Calculated properties

Calculations on the gas-phase reaction CoCp2 → CoCp + Cp with a collision-limit estimate on ωB97M(2)//PBE0-D3(BJ) with Lindemann falloff (remark: not checked against measurements; far from the other functionals; a ground state's spin is unsure) yield a log10 of an upper bound on the rate constant in s⁻¹ (300 °C, in 100 Pa of N2) of -21.5.

With r2SCAN, we obtain for interstitial hydrogen at an asymmetric 70° grain boundary in hexagonal close-packed ruthenium, boundary planes (10 $\bar{6}$ $\bar{4}$ 1)/(8 $\bar{6}$ $\bar{2}$ $\bar{9}$) (stability rank 80 (of 112 sites, from the most stable down) by ML interatomic potential, 0.99 solute atoms per nm² of area) a shortest H-Ru distance of 1.83 Å, a Bader charge of the H solute of -0.24 e and a Voronoi volume of the H solute of 9.4 Å³.

With PBEsol ΔSCF on r²SCAN+rVV10 geometries, we obtain for an N atom (in C4H10N; bonded to 2 C, and to Si of the surface) of reacted SiH3(NEt2) (split into SiH3 (on Si) and C4H10N (on Si)) on bare Si(100), with buckled dimers (p(2×2)) (coverage 0.85 per nm²) (remark: not checked against measurements; other products may be lower) a core-level N 1s binding-energy shift (relative to N bonded to 2 C and Si in gaseous SiH3(NEt2)) of -1.07 eV.

Calculations on the aqueous cleavage of the Hf-N bond of Hf(NH2)3-NHHf(NH2)3 (a cluster model of a nitrogen-rich nitride of Hf) by HF with H3O⁺ (3 further explicit waters, etchant at 1 mol/L, its parts already together, a path on which the metal first binds the new group) with LC-ωPBE-D3(BJ)/SMD//B3LYP-D4 (remark: this method missed its lab check; includes the metal's uptake of water; the metal may hold too few waters; forms with a further bridge, which can be much lower, were left out) yield a Gibbs energy of the reactant complex relative to the separated reactants (25 °C) of -620.1 kJ/mol, a Gibbs energy of the first transition state relative to the separated reactants (Hf-F forms, 25 °C) of -599.4 kJ/mol, a Gibbs energy of the intermediate relative to the separated reactants (with the bond whole and a new group other than water on the metal, 25 °C) of -680.5 kJ/mol, a Gibbs energy of the second transition state relative to the separated reactants (Hf-N breaks, 25 °C) of -633.8 kJ/mol and a Gibbs energy of the product complex relative to the separated reactants (25 °C) of -666.1 kJ/mol.

With r2SCAN, we obtain for oxygen interstitial defect in a-In-Ga-O, In/Ga = 1/5 (site where the 0 charge state forms a peroxide anion, each O coordinated to two Ga, at 1.99 and 2.07 Å for one O and 1.88 and 2.34 Å for the other) (remark: a learned potential made the glass; not checked against measurements, and a related check on crystals missed; the RPA puts such levels lower in energy; one site in one model) a transition level below conduction band (0/-2) of 1.75 eV.

Calculations on the reaction CH3NH* → CH2NH* + H* on Si-terminated CoSi2(111) with r²SCAN+rVV10//rev-vdW-DF2 (remark: not checked against measurements) yield a reaction energy (each species adsorbed separately) of 0.39 eV.

With optB86b-vdW, we obtain for a 5-layer stack of WS2 in AbA BaB CbC BcB CbC stacking (sites labeled bottom to top, uppercase for anions and lowercase for cations) (remark: not checked against measurements) a mean electrostatic potential at layer 2's atoms minus layer 1's (from the bottom) of 7.9 mV, a mean electrostatic potential at layer 3's atoms minus layer 2's (from the bottom) of 57.0 mV, a mean electrostatic potential at layer 4's atoms minus layer 3's (from the bottom) of -0.3 mV and a mean electrostatic potential at layer 5's atoms minus layer 4's (from the bottom) of -7.2 mV.

Calculations on Na$_{\mathrm{C}}$ in C (Fd$\bar{3}$m, cubic) (lowest-energy structure taken separately for each charge) with HSE06 (remark: the spin is unsure) yield a relaxation volume (charge -1, Fermi level at the valence band top) of 10.5 Å³, a relaxation volume (charge -1, Fermi level at the conduction band bottom) of 9.7 Å³, a slope of the formation energy with tensile biaxial strain in the (001) plane (charge -1, Fermi level at the valence band top, minimum over orientations) of -577 meV/%, a slope of the formation energy with tensile biaxial strain in the (001) plane (charge -1, Fermi level at the valence band top, maximum over orientations) of -529 meV/%, a slope of the formation energy with tensile strain under uniaxial stress along [110] (charge -1, Fermi level at the valence band top, minimum over orientations) of -289 meV/% and a slope of the formation energy with tensile strain under uniaxial stress along [110] (charge -1, Fermi level at the valence band top, maximum over orientations) of -262 meV/%.

With transition-state theory on r²SCAN-D4//PBE0-D3(BJ), we obtain for the gas-phase reaction Sn(tBu)(NMe2)3 + NH3 → Sn(NH2)(NMe2)3 + isobutane (remark: not checked against measurements; the barrier from the reactants' complex may be much higher) a log10 of the rate per molecule in s⁻¹ under 100 Pa of the co-reactant (200 °C) of -16.4, a log10 of the rate per molecule in s⁻¹ under 100 Pa of the co-reactant (300 °C) of -13.1 and a log10 of the rate per molecule in s⁻¹ under 100 Pa of the co-reactant (400 °C) of -10.8.

With ωB97M-V//PBE0-D3(BJ), we obtain for the gas-phase reaction Mg(NHMe)2 → Mg(NHMe) + NHMe (remark: not checked against measurements) a bond dissociation enthalpy at 298 K of 314.1 kJ/mol, a Gibbs energy of reaction at 298 K and 1 bar of 266 kJ/mol, a Gibbs energy of reaction at 500 K and 1 bar of 231 kJ/mol and a Gibbs energy of reaction at 700 K and 1 bar of 196 kJ/mol.

With TASK on r²SCAN geometries, we obtain for As-doped 4H-SiC (P6₃mc, 0.781% of C sites substituted, 3.8×10²⁰ cm⁻³) (ordered array of neutral impurities on hexagonal (h) sites, 4 nearest-neighbor Si, pure host's r2SCAN lattice, local symmetry 3m, spin-orbit coupling neglected) (remark: the same calculation in HSE06 missed its lab check; another form is close in energy, and other methods may prefer it) an optical effective mass (undoped host with as many electrons in rigid bands) of 0.391 m_e and a unscreened plasma energy (undoped host with as many electrons in rigid bands) of 1.15 eV.

With r²SCAN+rVV10, we obtain for InCl$_3$ on (2×1) Si$_{0.5}$Ge$_{0.5}$(100) with the dimer dangling bonds saturated by hydrogen, one H per dimer atom (coverage 0.82 per nm², reacted: its In on 1 Ge, 1 of its Cl on 1 Si, inserted into a surface bond, and in the surface 1 Ge-Si bond opened) (remark: not checked against measurements; one random arrangement of the alloy; counts from the monomer, though the vapour can be largely dimers; other products may be lower) a reactive adsorption energy from the gas (negative if exothermic) of -1.14 eV.

Calculations on an ordered monolayer of the thiol C8H18S (R-SH → RS* + ½ H2, R = octyl) on clean gold (111) surface (4.58 molecules per square nanometre, with 1 in the computational cell) with r²SCAN+rVV10 on rev-vdW-DF2 geometries (remark: not checked against measurements; without the metal adatoms that real thiolates bind; without the herringbone reconstruction) yield a reaction energy per molecule (from the uncoated surface and the gas, negative if favourable) of -1.24 eV.

With r²SCAN with semicore states, we obtain for an In atom (bonded to 6 O at 2.08 to 2.58 Å) in In-Ga-Zn oxide (amorphous, 4:2:3 metal atomic ratio) (pristine, quenched model 3) (remark: such values missed their lab check, which had only other elements; a learned potential made the glass) a quadrupole coupling C_Q of ¹¹⁵In of -135 MHz.

With HSE06 (partly with r²SCAN force constants) + T-matrix and Boltzmann transport, we obtain for Zn on In's site in zinc-blende InAs (F-43m) (charge -1, no free-carrier scattering, 1e20 defects/cm³) (remark: the same calculation in r2SCAN missed its lab check on dopants that give free carriers; the defect's scattering is probably a little low; the change in the bonds probably reaches beyond the atoms calculated) a lattice thermal conductivity at 200 K of 36.3 W/(m K), a lattice thermal conductivity at 400 K of 17.1 W/(m K) and a lattice thermal conductivity at 600 K of 10.6 W/(m K).

Calculations on Ru interstitial in a-Hf$_2$Si$_2$O$_5$N$_2$ (charge -1, Fermi level at the gap centre, ⟨lowest-energy site⟩ averaged over the simulation cells) with DD-PBE0 on r²SCAN geometries (remark: not checked against measurements; a learned potential made the glass) yield a solution energy (against a free Ru atom) of -1.84 eV.

Calculations on the gas-phase ion-pair formation e⁻ + SiBr(NMe2)2 → SiBr(NMe2)⁺ + NMe2⁻ + e⁻ with PBE0-D3(BJ)//ωB97X-D3(BJ) (remark: not checked against measurements) yield a thermochemical threshold energy at 0 K of 9.92 eV.

Calculations on gaseous Ti(N(CH3)2)3(NH2) with ωB97X-D3(BJ) yield a dipole moment of 0.42 D.

With r²SCAN+rVV10, we obtain for HfF$_4$ on non-crystalline Si$_3$N$_4$ with surface densities of 4.3 NH$_2$ and 4.3 NH per nm² (molecular adsorption, coverage 0.86 nm⁻²) (remark: one small patch, and a learned potential made the glass; the surface is metastable, as it has a lower form) a shortest bond from adsorbate Hf to surface N of 2.37 Å, a shortest hydrogen bond (N-H···F, from the surface's H to the acceptor) of 1.91 Å and a largest change in Hf-F bond length on adsorption of 0.092 Å.

Calculations on gaseous SiFCl2I (name: dichlorofluoroiodosilane) with ωB97M-V without VV10//ωB97X-D3(BJ) yield a dipole moment of 0.82 D.

Calculations on the reaction SiHCl3(g) → SiHCl2* + Cl* (dissociative adsorption; SiHCl2 goes to the C atom and Cl to the Si atom) at an atom of a step's edge and the lower terrace's nearest (bare Si and bare C) on otherwise H-covered 4H-SiC(000-1) with bilayer steps (2.62 nm² cell) with RPBE//r²SCAN+rVV10 (remark: not checked against measurements) yield an adsorption energy before reaction (negative if bound) of 0.06 eV and a reaction energy (from the separated reactants to the product) of -0.43 eV.

With PBE0-D3(BJ), we obtain for gaseous [Ga(tBu)3]2 a dipole moment of 0.00 D, a HOMO energy of -6.32 eV, a computed HOMO-LUMO gap of 5.81 eV, a zero-point energy of 1906.5 kJ/mol, a standard entropy at 298 K of 948 J/(mol K) and a harmonic wavenumber of the strongest infrared band of 2997 cm-1.

Calculations on the reaction [CH3S]* + HfCl4 → Cl* + [CH3S]HfCl3 at a full inhibitor layer of methanethiol (bound by MeSH → CH3S* + ½ H2; 6.1 per nm²) on pristine Cu(111) (1.48 nm² surface unit cell, gas-phase pressure of 10 Pa) with transition-state theory on rev-vdW-DF2//r²SCAN+rVV10 (remark: not checked against measurements; from a constrained structure, not a true saddle; with estimated vibrations) yield a Arrhenius activation energy of the reaction from the adsorbed state (250 °C) of 0.59 eV, a log10 of the rate constant of the reaction from the adsorbed state in s⁻¹ (250 °C) of 7.4 and a log10 of the reaction probability per collision (250 °C) of -6.4.

With LAK on r²SCAN geometries, we obtain for an O atom (bonded to 1 In and 3 Zn; 3.00 Å from the defect) at interstitial H (charge +1; as a hydroxyl; nearest metals Zn at 2.3 Å, Zn at 2.4 Å, Zn at 2.4 Å, Zn at 2.6 Å and Zn at 2.6 Å) in amorphous In-Zn oxide (In:Zn = 1:3) (remark: such values missed their lab check; a learned potential made the glass) a quadrupole coupling C_Q of ¹⁷O of 1.25 MHz.

Calculations on interstitial Ru in monoclinic HfO2 (P21/c) (net spin 2 μB at charge +4 and 1 μB at charge +3) with HSE06 (remark: an unsure charge correction; the host also self-traps holes; such energies were too low in their lab check) yield a vertical photoionization energy (hole release from charge +4) of 1.91 eV.

With optB88-vdW//rev-vdW-DF2, we obtain for formation of cyclo[CCCCCH(O)CH]* and H* from cyclo[CCCCHCH(O)CH]* on the Mo(110) facet (remark: not checked against measurements) a reaction energy (each species adsorbed separately) of -0.12 eV.

With scalar-relativistic r²SCAN, we obtain for an isolated neutral Cs–Lu atom pair (spin treatment: unrestricted, state: lowest found) a net number of unpaired spins (0.4 Å apart) of 2, a net number of unpaired spins (0.6 Å apart) of 2, a net number of unpaired spins (0.7 Å apart) of 0.00, a net number of unpaired spins (0.8 Å apart) of 0.00, a net number of unpaired spins (0.9 Å apart) of 0.00 and a net number of unpaired spins (1 Å apart) of 0.00.

With r2SCAN, we obtain for an O atom (bonded to 2 Ga and 1 Zn; 3.17 Å from the defect) at interstitial H (charge +1; as a hydroxyl; nearest metals Zn at 2.2 Å, Zn at 2.4 Å, Zn at 2.5 Å, Ga at 2.7 Å and Zn at 2.9 Å) in amorphous oxide of Ga and Zn in the atomic ratio 2:1 (remark: such values missed their lab check; a learned potential made the glass) a quadrupole coupling C_Q of ¹⁷O of 5.86 MHz and a field-gradient asymmetry η of 0.28.

With PBE0-D3(BJ)//ωB97X-D3(BJ), we obtain for the gas-phase dissociative ionization e⁻ + MoCpMe(CO)3 → MoCp(CO)3⁺ + CH3 + 2 e⁻ (remark: not checked against measurements) a thermochemical threshold energy at 0 K of 9.22 eV.

With r²SCAN+rVV10, we obtain for the reaction O-H* + InCp → O-In* + CpH (first ligand exchange) on hydroxylated β-Ga$_2$O$_3$(010) surface (5.8 terminal OH nm⁻², 5.8 bridging OH nm⁻²) (cell cross-section 1.37 nm² parallel to the surface) (remark: not checked against measurements) an adsorption energy before reaction (negative if bound) of -0.73 eV, a reaction energy (from the separated reactants to the separated products) of -0.53 eV, a reaction energy (from the separated reactants to the separated products, at the best site found) of -0.60 eV, a reaction energy (from the separated reactants to the adsorbed products, before desorption) of -0.99 eV and a desorption energy of the gaseous product of 0.46 eV.

Calculations on wurtzite AlN alloyed with Er at 50% of the cation sites (cell and ions relaxed to zero stress, single Al$_{24}$Er$_{24}$N$_{48}$ SQS cell) with PBEsol yield a static permittivity perpendicular to c (at fixed strain) of 11.24 and a static permittivity along c (at fixed strain) of 15.72.

With rev-vdW-DF2, we obtain for loss of one I atom from adsorbed AlCl₂I to the surface, forming AlCl₂* and I*, on Al-terminated Al₃Ti(110) a Al-I distance in the transition state (breaking bond) of 3.10 Å, a magnitude of the transition state's imaginary frequency (rigid slab) of 25 cm-1, a net Bader charge on the adsorbate in the transition state of -1.24 e and a zero-point correction to the forward barrier of -0.01 eV.